PBEsol gives Sn2AuCu2Ag (I4mm, No. 107) (+5.4% shear, axes [110] and [001]) (remark: without LO-TO splitting) a highest optical phonon frequency at Γ of 184 cm⁻¹.
PBEsol gives Ag2GeTeO6 (R3, No. 146) (remark: doubtful: the cell is unstable against strain in DFT) a stiffness matrix element C11 of 210.2 GPa, a stiffness matrix element C12 of 107.6 GPa, a stiffness matrix element C13 of 72.95 GPa, a stiffness matrix element C33 of 138.5 GPa and a stiffness matrix element C44 of -5.84 GPa.
LDA predicts that In2MgS4 (I-4, No. 82) has a ΔHf of -0.9 eV atom⁻¹.
LDA gives PbTe (P63/mmc, No. 194) (+1.6% strain along the [11-20] axis, no transverse cell relaxation) (remark: doubtful: the smearing may have much effect on the result) a lowest ω_opt(Γ) (< 0 if imaginary) of 37.05 cm⁻¹.
r2SCAN gives GaHf2C (R-3m, No. 166) (constrained to the Ti2GaC lattice) a D(E) averaged from about 0.2 eV below to about 0.2 eV above EF of 0.288 states/eV per atom, a mean Fermi velocity ⟨vF⟩ of 6.254 10⁵ m/s, a direction-averaged Drude plasma frequency of 5.055 eV, a Drude ħω_p (ab-plane component) of 5.575 eV, an unscreened plasma frequency along c of 3.807 eV and a (ρλ)_avg over directions of 13.43 10⁻¹⁶ Ω m².
r2SCAN predicts that SrAuCuSi2 (I-4m2) (-1.6% uniaxial strain along [001]) (remark: without LO-TO splitting) has a highest optical phonon frequency at Γ of 381 cm⁻¹.
r2SCAN gives Y2SiMoO8 (I-4, No. 82) ((001) biaxial strain, ε∥ = +2.4%, ε⊥ = 0) a lowest ω_opt(Γ) (< 0 if imaginary) of 102.3 cm⁻¹, an average ε∞ of 4.257, a polarization-averaged long-wavelength refractive index of 2.063 and a refractive index difference ne − no of -0.086.
AK13 gives BiAuF4 (I41/amd, No. 141) an average ε∞ of 3.192, a polarization-averaged long-wavelength refractive index of 1.786 and a refractive index difference ne − no of 0.003.